Simulation summary

[DFT-r2SCAN] Zr-Pt-Au compound Zr₄Pt₁₃Au₃ (No. 12), (001) face: surface energy = 1.1 J m⁻²
[DFT-r2SCAN] Zr-Ni-Zn compound ZrNi₄Zn (No. 216), (100) face, non-spin-polarized: surface energy = 2.2 J m⁻²